Computed values

## cubic Ge (110)/orthorhombic Sr3SiO (001), coincidence cell 2
r2SCAN+rVV10 with HSE06 band edges results
VBO (Ge − Sr3SiO): -0.0410 eV
CBO (Ge − Sr3SiO): -0.0533 eV

## monoclinic BaBiO3 (111) on a rhombohedral RbTbS2 (10-14) substrate
r2SCAN+rVV10 results
work of separation per unit area: 0.999 J/m²
minimum interfacial distance: 1.68 Å
potential step due to the interface dipole: 0.0946 eV

## YNi4P3 (space group P4/mmm)
r²SCAN results
shear modulus μ: 80 GPa
Young's modulus (Y): 208 GPa

## InZr/a-ZrO2
r2SCAN with HSE06 band edges results
remark: a learned potential made the glass; doubtful
Schottky barrier Φp: 4.10 eV